Computed values

Task: estimate the GFN1-xTB (tight binding) result for ordered Ge₀.₂₅Si₀.₇₅ in R3m, No. 160.
Answer: average volume per atom 22.5 Å³ per atom

Task: estimate the rev-vdW-DF2 result for Ti2CSe2 in I4/mmm.
Answer: calculated E_gap 0.00 eV

Task: estimate the rSCAN result for ordered Sn₀.₂₅Ge₀.₂₅Si₀.₅O₂ in Pmmm, No. 47 (+1.6% uniaxial strain along [010]).
Answer: average volume per atom 9.4 Å³ per atom

Q: What does DFT-PBEsol give for Al₃N₄Y in C2/m, No. 12?
A: The direction-averaged hole mass mh (harmonic mean) is 0.635 m_0.

Q: What does DFT (r2SCAN) give for marcasite-type ruthenium diphosphide in Pnnm, No. 58?
A: The softest optical mode frequency at q = 0 (negative if unstable) is 197.9 cm⁻¹.

Q: What does DFT-PBE give for calcium carbonate in Pnma, No. 62 (+1% biaxial strain in the (010) plane)?
A: The energy relative to the unstrained structure is 0.522 meV atom⁻¹ and the average in-plane stress (σxx + σyy)/2 (tensile > 0) is 0.924 GPa.

Task: estimate the DFT (LDA) result for V3Sb2Se3 in P-62m (-1.2% uniaxial strain along [0001]).
Answer: magnetic moment 0.46 Bohr magnetons per atom

Q: What does PW91 give for Ba₂LaO₆Ta in C2/m, No. 12 (+2% biaxial strain in the (001) plane, other dimensions held)?
A: The energy relative to the unstrained structure is 10.19 meV atom⁻¹ and the average in-plane stress (σxx + σyy)/2 (tensile > 0) is 4.777 GPa.